Calculated properties

formula  space group  case  theory  remark  result
monoclinic Sn$_3$Ge$_5$Se$_2$Te$_6$  Cm, No. 8  neutral selenium antisite on the tin site (site 1 of 3), 48-site supercell  M06-SX  -  calculated gap between the highest occupied and lowest unoccupied levels 0.124 eV
1T-HfSe$_2$  -  ruthenium substituting for hafnium, Ru doping level: 25%  HISS  -  calculated gap between the highest occupied and lowest unoccupied levels 0.265 eV; net magnetic moment of the simulation cell (spin only) 2 μB; largest local spin magnetic moment μ$_{spin}$ 1.692 μB
Cd3Zn5S4Te4  P3m1  -  vdW-DF2  -  calculated gap between the highest occupied and lowest unoccupied levels 0.000 eV
monoclinic CaGa$_4$O$_7$  C2/c, No. 15  germanium substituting for oxygen (site 1 of 4), 1/14 substitution  LC-ωPBE  -  calculated gap between the highest occupied and lowest unoccupied levels 7.083 eV
monoclinic Hf$_2$ZrTiSe$_8$  C2/m, No. 12  -  rVV10  -  calculated gap between the highest occupied and lowest unoccupied levels 0.045 eV
rhombohedral In$_4$Ga$_2$AlP$_7$  R3m, No. 160  neutral indium-site vacancy (site 4 of 4), 42-site supercell  DFT-LDA  -  calculated gap between the highest occupied and lowest unoccupied levels 0.000 eV
hexagonal WSi$_2$  P6$_2$22, No. 180  zirconium substituting for tungsten, Zr doping level: 11.1%  MS0  -  calculated gap between the highest occupied and lowest unoccupied levels 0.000 eV
tetragonal Cu$_2$ZnGeTe$_4$  I-42m, No. 121  magnesium substituting for zinc, 1/4 substitution  HSE  -  calculated gap between the highest occupied and lowest unoccupied levels 0.474 eV
Zn2SeTe  P3m1  Sb substituting for Te (site 3 of 4), 1 in 12  BEEF-vdW  doubtful: the moment doesn't fit the electron count, so bands are partly filled on this k-mesh  calculated gap between the highest occupied and lowest unoccupied levels 0.000 eV
triclinic AlCo$_7$Si$_8$  P1, No. 1  distant pair  HSE  -  calculated gap between the highest occupied and lowest unoccupied levels 0.000 eV
monoclinic CdHg$_3$ZnS$_5$  Cm, No. 8  gallium substituting for mercury (site 3 of 3), 1/9 substitution  DFT-LDA  -  calculated gap between the highest occupied and lowest unoccupied levels 0.000 eV
monoclinic PdSnSe$_4$  C2/m, No. 12  -  HSE06+D3(BJ)  -  calculated gap between the highest occupied and lowest unoccupied levels 0.173 eV
rhombohedral Pb$_3$Sn$_2$S$_2$Se$_3$  R3m, No. 160  bismuth substituting for sulfur (next to 6 Pb), 1/8 substitution  HSE  -  calculated gap between the highest occupied and lowest unoccupied levels 0.000 eV
La2Ti2SiO9  C2/m  Hf substituting for La (19-fold site), 1 in 4  DD-r2SCANH  -  calculated gap between the highest occupied and lowest unoccupied levels 0.000 eV
monoclinic ordered Ga$_{0.875}$Al$_{0.125}$As  Cm, No. 8  neutral arsenic antisite on the gallium site (site 3 of 7), 48-site supercell  GGA-PBEsol  -  calculated gap between the highest occupied and lowest unoccupied levels 0.000 eV
trigonal In$_8$Te$_3$Se$_4$S  P3m1, No. 156  -  rVV10  -  calculated gap between the highest occupied and lowest unoccupied levels 0.029 eV